Computed values

Q: What does r²SCAN molecular dynamics give for one impact of a neutral 25 eV Ar atom on SiO$_{2}$ in the α-cristobalite phase with 4.9 F atoms per nm² on its (101) facet (normal incidence aimed 0.67 Å from F and 1.21 Å from Si, these being 0.9 Å above and 0.6 Å below the top respectively, slab at 0 K) (remark: one trajectory, not a mean)?
A: The kinetic energy of the atoms that stay (at the run's end, after 240 fs) is 7.33 eV, the gain in potential energy (at the run's end, after 240 fs) is 10.22 eV and the energy carried off by the damping that stands for the surrounding solid (at the run's end, after 240 fs) is 4.92 eV.

Task: estimate the r²SCAN molecular dynamics result for one impact of a neutral 25 eV Ar atom on Si(100)-(2×1), with one OH and one H on each dimer, and every OH on the same side of the row (incident along the normal, aimed at a point 0.1 Å from the highest Si atom, on a line that passes 0.97 Å from H 2.0 Å above the top and 0.73 Å from O 1.5 Å above the top, slab at 0 K) (remark: the total energy wasn't well conserved; one trajectory, not a mean).
Answer: kinetic energy of the atoms that stay (at the run's end, after 403 fs) 5.50 eV, gain in potential energy (at the run's end, after 403 fs) 11.34 eV and energy carried off by the damping that stands for the surrounding solid (at the run's end, after 403 fs) 7.94 eV